At the r2SCAN level, hexagonal V3CoS6 (P6322, No. 182) shows a D_calc of 4.28 g/cm³. According to r2SCAN+rVV10, trigonal Ga2AgCsCl8 (P-3, No. 147) has a mean Bader atomic volume of cesium of 37.0 Å^3, a mean Bader atomic volume of silver of 19.3 Å^3, a mean Bader atomic volume of gallium of 11.0 Å^3 and a mean Bader atomic volume of chlorine of 30.8 Å^3. At the r2SCAN level, tetragonal CuMgBaAs2 (I-4m2, No. 119) shows a Ba-5d N(EF) per eV per Ba atom of 0.18, a Cu-3d N(EF) per eV per Cu atom of 0.38, an As-4s N(EF) per eV per As atom of 0.009 and an As-4p N(EF) per eV per As atom of 0.83. According to r2SCAN, tetragonal WLa3N5 (I4/mcm, No. 140) has a single-crystal elastic constant C11 of 207 GPa, a single-crystal elastic constant C12 of 62.6 GPa, a single-crystal elastic constant C13 of 95.4 GPa, a single-crystal elastic constant C33 of 245 GPa, a single-crystal elastic constant C44 of 76.8 GPa and a single-crystal elastic constant C66 of 49.8 GPa. According to r2SCAN+U+rVV10, trigonal CrBaKCl6 (P-31c, No. 163) has a hull distance of 79 meV/atom and a D_calc of 2.79 g/cm³. At the HSE06 level, tetragonal VCs2F4 (I4/mmm, No. 139) shows a magnitude of the largest V magnetic moment within atomic spheres of 2.27 μ_B. At the r2SCAN level, tetragonal Pd2RhTi (P4/mmm, No. 123) shows a bulk modulus of 215 GPa. At the r2SCAN level, Sc5GaAl2 (I4/mcm) shows an EFG Vzz (Ga) of 0.16 ×10²¹ V/m², a η of the EFG at Ga of 0.00, an absolute value of eQV_zz/h at the gallium nucleus of 0.670 MHz, a highest-frequency Ga NQR line of 0.335 MHz, an EFG Vzz (Al) of -1.55 ×10²¹ V/m² and a η of the EFG at Al of 0.53. At the r2SCAN level, tetragonal ZnRu2Nb (P4/mmm, No. 123) shows an E_f of -0.32 eV per atom. At the r2SCAN level, cubic Ta3LaBa4O12 (Im-3m, No. 229) shows an imaginary part of the interband dielectric function at 0.5 eV of 0.76, an imaginary part of the interband dielectric function at 0.75 eV of 0.04, an imaginary part of the interband dielectric function at 1 eV of 0.34, an imaginary part of the interband dielectric function at 1.25 eV of 1.3, an imaginary part of the interband dielectric function at 1.5 eV of 1.6 and an imaginary part of the interband dielectric function at 2 eV of 0.39. At the r2SCAN level, rhombohedral ordered Na0.625Li0.375Br (R-3m, No. 166) shows an ab-plane effective electron mass of 0.35 m₀ and an effective mass of electrons along the crystallographic c axis of 0.34 m₀. At the r2SCAN+SOC level, monoclinic CrGeSe3 (P21/m, No. 11) shows a magnetic anisotropy constant K of 0.41 MJ/m³ and a magnetic anisotropy energy (MAE) of 0.28 meV per magnetic atom. At the HSE06 level, triclinic V4Si4O13 (P-1, No. 2) shows a calculated E_gap of 1.09 eV. According to HSE06, monoclinic TaMg2Na3O6 (C2/m, No. 12) has a calculated E_gap of 6.09 eV. At the r2SCAN level, KNiAu3(CN)6 (P312) shows a dNN(C–N) of 1.16 Å, a dNN(Au–C) of 1.98 Å, a dNN(Ni–N) of 2.06 Å and a dNN(K–N) of 2.93 Å. According to r2SCAN, orthorhombic KFr3F4 (Cmmm, No. 65) has an E_f of -2.77 eV per atom. According to r2SCAN, orthorhombic Sn3ZnLa4 (Pmm2, No. 25) has a bulk modulus of 55 GPa. According to HSE06, cubic Sc2ZnTe4 (Fd-3m, No. 227) has a calculated E_gap of 0.19 eV. At the r2SCAN level, cubic InHf3 (Pm-3m, No. 221) shows a Hf-5d N(EF) per eV per Hf atom of 0.80, an In-5s N(EF) per eV per In atom of 0.017 and an In-5p N(EF) per eV per In atom of 0.22. At the r2SCAN level, orthorhombic TbLiO2 (Pnma, No. 62) shows an effective mass of electrons of 1.10 m₀. At the r2SCAN level, hexagonal ScTlS2 (P63/mmc, No. 194) shows an ab-plane effective electron mass of 0.98 m₀ and an effective mass of electrons along the crystallographic c axis of 1.7 m₀. At the r2SCAN+rVV10 level, orthorhombic SnAu2BaSe4 (I222, No. 23) shows a bulk modulus of 32 GPa. At the r2SCAN+SOC level, orthorhombic Ga2Co3Mn3 (Pmmm, No. 47) shows a magnetic anisotropy constant K of 0.13 MJ/m³, a magnetic anisotropy energy (MAE) of 0.014 meV per magnetic atom, an anisotropy field of 0.19 T, a magnetic hardness parameter √(K/(μ₀M_s²)) of 0.23, a theoretical limit of the magnetic energy product (BH)_max of 238 kJ/m³ and a spin magnetization of 1.75 T. According to r2SCAN, hexagonal Tl (P63/mmc, No. 194) has an EFG Vzz (Tl) of -3.82 ×10²¹ V/m² and a η of the EFG at Tl of 0.00.